{"compound": "N substituting for O, with H added, near the a-SiO₂/a-InGaZnO₄ interface", "system": "3.0 Å into the amorphous InGaZnO4 from interface 1", "method": "r2SCAN meta-GGA", "remark": "one site in one model; one charge is only metastable; the glass itself may hold the carrier; the passivant doesn't stay bonded at the defect; includes a wider rearrangement of the stack; an unsure charge correction; its depth differs with its charge; the same calculation in HSE06 missed its lab check", "transition level above valence band of amorphous InGaZnO4 (+5/+4) [eV]": 2.04, "transition level above valence band of amorphous InGaZnO4 (+4/+3) [eV]": 2.09}